Calculated properties

Compound; Symmetry; Functional; Result
VCu2Au3; P4/mmm, No. 123; r²SCAN; "plasma energy ħω_p 4.92 eV; Fermi velocity vF (rms) 6.03 ×10⁵ m/s; ρλ 13.2 ×10⁻¹⁶ Ω m²; minimum plasma frequency 3.53 eV; largest principal value of ωp 5.48 eV; ρλ product along the best axis 11.0 ×10⁻¹⁶ Ω m²"
Sr2CoGa3; P63/mmc, No. 194; r²SCAN; "logarithmic volume derivative of the magnetic moment 0.95; B 41.5 GPa"
Cs2InBr5; I4mm; r²SCAN+rVV10; splitting of the top two valence bands 0.02 eV
Y2C electride; -; r²SCAN+rVV10; "Y 4d PDOS per atom integrated over occupied states 1.8; C 2p PDOS per atom integrated over occupied states 3.4; barycentre of the filled part of the C 2p band referenced to the Fermi energy -1.99 eV"
Bi3OTe3; P63/m, No. 176; r²SCAN+rVV10; "bare Drude plasma energy 4.23 eV; minimum Drude plasma frequency over polarization directions 0.69 eV; lowest plasmon energy ħω_pl 5.77 eV; solar absorptance of an opaque sample 42 %; visible transmittance T_vis at a film thickness of 10 nm 22 %; spectral width of the hyperbolic regime 1.50 eV"
La6Ru2PtCl3; C2/m, No. 12; r²SCAN+rVV10; "interband ε2 at 3 eV 13; interband ε2 at 5 eV 8.2"
TlNbCl6; C2/c; r²SCAN+rVV10; "hole eff. mass (2° from a) 3.6 m0; valence-band hole effective mass at an angle of 2° to the reciprocal axis c* 7.7 m0; hole effective mass along [010] 9.3 m0"
BiInCl4; C2/c; r²SCAN+rVV10; splitting of the top two valence bands 0.51 eV
Tl3TeS3; C2/m, No. 12; r²SCAN+rVV10; "avg. Bader vol. (Tl) 32.3 Å³; avg. Bader vol. (Te) 30.3 Å³; avg. Bader vol. (S) 26.6 Å³"
Nb3V3Ir2; Pmm2, No. 25; r²SCAN; "mean Bader charge on niobium atoms 0.77 e; mean Bader charge on vanadium atoms 0.78 e; mean Bader charge on iridium atoms -2.33 e"
SrCaAu2Bi2; P-3m1, No. 164; r²SCAN+rVV10; "optical reflectivity R at 450 nm 56 %; optical reflectivity R at 550 nm 59 %; optical reflectivity R at 633 nm 54 %; optical reflectivity R at 650 nm 53 %"
Ca2NpPuP4; P2/m, No. 10; r²SCAN; "nearest-neighbour Np–P distance 2.79 Å; nearest-neighbour Pu–P distance 2.80 Å; nearest-neighbour Ca–P distance 2.96 Å"